Q: What does RPBE give for tetragonal CdPt [P4/mmm, tetragonal] (remark: not checked against measurements)?
A: The squared Drude plasma energy (along a) is 39.7 eV² and the squared Drude plasma energy (along c) is 59.6 eV².